We ran PBE+D3(BJ) on As2ScB3N6 (P3m1) (on the lattice of As2AlB3N6) and found that its electronic density of states near the Fermi level (within about 0.4 eV) is 0.244 states/eV per atom.
We ran DFT (LDA) on HfN4TiZr2 (#25) (Pmm2 order with 62% unlike pairs) and found that its electronic density of states near the Fermi level (within about 0.4 eV) is 0.306 states/eV per atom.
We ran DFT-r2SCAN on C3NbTa2 (#187) and found that its electronic density of states near the Fermi level (within about 0.4 eV) is 0.427 states/eV per atom.
We ran r²SCAN+rVV10 on Nb3STe7W (#6) and found that its electronic density of states near the Fermi level (within about 0.4 eV) is 0.531 states/eV per atom.
We ran AM05 on Li13Sn5 (#164) (at 3 GPa) and found that its electronic density of states near the Fermi level (within about 0.4 eV) is 0.178 states/eV per atom.
When Mo2Si8TaW (#47) (-0.75% biaxial strain in the (100) plane) is calculated with DFT-PBEsol, the electronic density of states near the Fermi level (within about 0.4 eV) is 0.216 states/eV per atom, the strain energy Es is 2.016 meV/atom and the mean in-plane stress (negative in compression) is -3.232 GPa.
We ran DFT (LDA) on ReW2O9 (P-3m1) (-1% uniaxial strain along [11-20]) and found that its electronic density of states near the Fermi level (within about 0.4 eV) is 0.137 states/eV per atom, its strain energy Es is 1.003 meV/atom and its applied uniaxial stress (σ > 0 for tension) is -2.240 GPa.
When Co6Ge3Si3Ti (#187) (at 6 GPa) is calculated with DFT (LDA), the electronic density of states near the Fermi level (within about 0.4 eV) is 0.720 states/eV per atom and the maximum spin magnetic moment on a single atom is 0.000 μ_B.
When Mo3NbS8 (#25) is calculated with optB86b-vdW (remark: doubtful), the electronic density of states near the Fermi level (within about 0.4 eV) is 0.239 states/eV per atom.
We ran DFT-r2SCAN on Lu2Zn17 (#166) (+2.4% biaxial strain in the (0001) plane) and found that its electronic density of states near the Fermi level (within about 0.4 eV) is 0.221 states/eV per atom, its strain energy Es is 10.86 meV/atom and its mean in-plane stress (negative in compression) is 4.593 GPa.
When MoPt4Si6Zr (#6) is calculated with DFT-PBEsol, the electronic density of states near the Fermi level (within about 0.4 eV) is 0.282 states/eV per atom.
We ran DFT (LDA) on CNZr2 (#123) (P4/mmm order with 22% unlike pairs) and found that its electronic density of states near the Fermi level (within about 0.4 eV) is 0.260 states/eV per atom.
We ran DFT-PBEsol on SnGe2WO8 (Cmm2) and found that its electronic density of states near the Fermi level (within about 0.4 eV) is 0.236 states/eV per atom.
We ran r²SCAN+rVV10 on Nb2Se7TeW2 (#6) (+3% biaxial strain in the (001) plane) and found that its electronic density of states near the Fermi level (within about 0.4 eV) is 0.419 states/eV per atom.
We ran DFT-PBEsol on pyrite-type palladium disulfide and found that its electronic density of states near the Fermi level (within about 0.4 eV) is 0.557 states/eV per atom.
When rhombohedral elemental bismuth (#166) is calculated with DFT-PBE, the electronic density of states near the Fermi level (within about 0.4 eV) is 0.190 states/eV per atom and the total energy with respect to the Pm-3m structure is -52.32 meV/atom.
We ran DFT-PBE on N2NbTa (#156) and found that its electronic density of states near the Fermi level (within about 0.4 eV) is 0.300 states/eV per atom.
When HfNbO8Zr2 (#115) (at 8 GPa) is calculated with DFT-r2SCAN (remark: doubtful), the electronic density of states near the Fermi level (within about 0.4 eV) is 0.249 states/eV per atom.
We ran GFN1-xTB (tight binding) on Nb2WMoS8 (Cm) (-3.6% biaxial strain in the (100) plane) and found that its electronic density of states near the Fermi level (within about 0.4 eV) is 0.622 states/eV per atom.
When CeNO4 (#141) is calculated with DFT-PBE (remark: doubtful), the electronic density of states near the Fermi level (within about 0.4 eV) is 0.749 states/eV per atom and the electron spin polarization in an energy window around EF is 95.50 %.
We ran DFT-PBEsol on Al6EuRu4Y (#191) and found that its electronic density of states near the Fermi level (within about 0.4 eV) is 1.075 states/eV per atom, its electron spin polarization in an energy window around EF is 25.59 % and its maximum spin magnetic moment on a single atom is 6.423 μ_B.
When Ge5Si6Sn (#156) is calculated with GFN1-xTB (tight binding), the electronic density of states near the Fermi level (within about 0.4 eV) is 0.098 states/eV per atom.
When NbWV2Ge8 (Pmmm) is calculated with AM05, the electronic density of states near the Fermi level (within about 0.4 eV) is 0.370 states/eV per atom.
When NbO8TaV2 (#2) (no spin) is calculated with DFT-PBE, the electronic density of states near the Fermi level (within about 0.4 eV) is 0.767 states/eV per atom and the ΔE with respect to the FM-initialized state is 436.4 meV per V atom.
When AsNi2P (#38) is calculated with DFT-PBE, the electronic density of states near the Fermi level (within about 0.4 eV) is 0.572 states/eV per atom and the E_rel (reference: Amm2 ordering, 39% unlike pairs) is 14.16 meV/atom.
We ran vdW-DF-cx on MoS8Ti3 (#187) (remark: doubtful) and found that its electronic density of states near the Fermi level (within about 0.4 eV) is 0.270 states/eV per atom.
We ran TPSS on Hf5N6Nb (#164) and found that its electronic density of states near the Fermi level (within about 0.4 eV) is 0.317 states/eV per atom.
When Bi2Se (#164) (+3.6% uniaxial strain along [11-20]) is calculated with PBE+D3(BJ) (remark: doubtful), the electronic density of states near the Fermi level (within about 0.4 eV) is 0.465 states/eV per atom and the strain energy Es is 5.027 meV/atom.
When C2TaV (#156) is calculated with DFT-r2SCAN, the electronic density of states near the Fermi level (within about 0.4 eV) is 0.464 states/eV per atom, the electron spin polarization in an energy window around EF is 1.10 % and the maximum spin magnetic moment on a single atom is 0.631 μ_B.
We ran DFT-PBEsol on ClNi3PSb2 (#5) and found that its electronic density of states near the Fermi level (within about 0.4 eV) is 0.525 states/eV per atom.
When HfZr2Ni3 (Amm2) (+1.2% uniaxial strain along [100]) is calculated with DFT-PBEsol, the electronic density of states near the Fermi level (within about 0.4 eV) is 0.784 states/eV per atom.
When Cd3O6Sn2Zn (#99) is calculated with rVV10, the electronic density of states near the Fermi level (within about 0.4 eV) is 0.088 states/eV per atom.